Computed values

When Sr16Cu8O23 (space group P-1) is calculated with r2SCAN+U, the site magnetic moment (max.) is 0.54 Bohr magnetons, the magnetisation μ_0M is 0.00 T and the ferromagnetic stabilization energy relative to the lowest competing magnetic order is -132 meV per magnetic atom.